r2SCAN+rVV10 run on Sc3Sb2 [P4/nmm], wavelength: 633, thickness: 10 finished: yellowness b* = -6, chroma C* = 6, share of sunlight that a flat surface absorbs = 55 %, transmittance of daylight through a film 10 nm thick = 38 %, width of the hyperbolic range of photon energy = 0.04 eV, contrast of the reflectance between polarisations at 633 nm = 6 points